Calculated properties

At the PBEsol level, a thin (100)-oriented layer of Zr2Ge (thickness ~8 Å, Si replacing the outermost Ge atoms) shows a mean nearest-neighbour distance of 2.754 Å, a thickness between the outermost atoms of 6.374 Å and a d_NN between a substituted site and the rest of the film of 2.725 Å.

At the r2SCAN level, the (100) surface of ScZrBi in P4/nmm (10.6 Å film) shows a mean nearest-neighbour distance of 3.029 Å, a slab thickness between the outermost nuclei of 8.917 Å and a minimum nearest-neighbour distance of 3.013 Å.

According to HSE06, the (11-20) surface plane of Mg2CdHgTe4 in P3m1 (11.4 Å slab) has a mean nearest-neighbour distance of 2.770 Å, a slab thickness between the outermost nuclei of 9.672 Å and a minimum nearest-neighbour distance of 2.707 Å.

At the r2SCAN level, the (100) surface of stishovite (SiO2) in P42/mnm (4.2 Å film) shows a mean nearest-neighbour distance of 1.688 Å, a slab thickness between the outermost nuclei of 3.836 Å and a minimum nearest-neighbour distance of 1.682 Å.